DFT results

When hexagonal Y3Ge5 in P-62c is calculated with optB88-vdW, the mean density of states in a window of roughly ±0.4 eV centred on E_F is 0.317 states/eV per atom.
We ran r2SCAN+rVV10 on the (100) surface of Fe2ZnAl in I-4m2 (7.2 Å film) and found that its magnetic moment is 1.29 μB per atom.
When Si7C5 in Pm is calculated with r2SCAN, the unit-cell parameter a is 5.218 Å, the cell parameter along the b axis is 2.951 Å and the c lattice constant is 9.157 Å.
We ran WC on neutral N_i in Zr3Rh2AuAl3 in P-62m (27 atoms/cell) (remark: doubtful: the average over energy may be far from the value at the Fermi level itself, and can even change the other way) and found that its mean density of states in a window of roughly ±0.4 eV centred on E_F is 0.432 states/eV per atom.
We ran r2SCAN on a (11-20)-oriented surface of CoPt2Cu in R3m (film 6.7 angstroms in thickness) and found that its surface formation energy is 2.03 J/m².
We ran PBEsol on a neutral Ni-on-Pt antisite (8-fold site) in Pt2Ni3Sn4 in P3m1 (36-atom cell) and found that its mean density of states in a window of roughly ±0.4 eV centred on E_F is 0.461 states/eV per atom.
When the (100) surface of Fe2Ni5 in C2/c (10.9 Å film) is calculated with r2SCAN, the mean density of states in a window of roughly ±0.2 eV centred on E_F is 0.781 states/eV per atom, the spin polarisation of the electronic states near the Fermi level is -66.22 % and the largest on-site spin moment is 3.135 Bohr magnetons.
We ran rev-vdW-DF2 on neutral Au_V in V6IrAu in Pm-3 (pure-element reservoirs, 32-atom supercell) (remark: doubtful: it includes the strain energy of another functional's geometry) and found that its formation energy E_f is 0.90 eV.
When neutral V_N (next to 2 Al and 2 Ga) in ScGaAlN3 in Cmc21 (24 atoms/cell) is calculated with r2SCAN, the calculated largest energy gap near the Fermi level is 1.803 eV and the calculated energy gap between occupied and unoccupied states is 0.000 eV.
We ran r2SCAN on Ir4Co in I4/m and found that its mean density of states in a window of roughly ±0.2 eV centred on E_F is 0.845 states/eV per atom, its spin polarisation of the electronic states near the Fermi level is -16.31 % and its largest on-site spin moment is 1.907 Bohr magnetons.
We ran r2SCAN+D3(BJ) on Bi2Se2Te in R3m and found that its average electron effective mass is 0.16 mₑ.
When a (11-20)-oriented surface of BaSrCl4 in R-3m (film 5.0 angstroms in thickness) is calculated with rMS-RPBEl, the electron affinity (EA) is 1.08 eV.
When Ir_Ru in Sc4RuZnGa2 in R-3m (1 out of 4) is calculated with r2SCAN, the unit-cell parameter a is 4.664 Å, the c lattice constant is 22.80 Å, the average of the 8 shortest interatomic distances from the doping site is 2.821 Å and the atomic volume change ΔΩ/Ω_0 is 0.141 %.
We ran r2SCAN on LaGa3Al in I4mm and found that its mean density of states in a window of roughly ±0.2 eV centred on E_F is 0.331 states/eV per atom.
When a (10-10)-oriented surface of La3Te2S in P-3m1 (film 11.2 angstroms in thickness) is calculated with LDA, the mean density of states in a window of roughly ±0.2 eV centred on E_F is 0.833 states/eV per atom.
When neutral Pd_Pt in Sc4Pt2PdCu in R-3m (pure-element reservoirs, 32-atom supercell) is calculated with r2SCAN+SOC (remark: doubtful: it includes the strain energy of another functional's geometry), the formation energy E_f is 0.91 eV.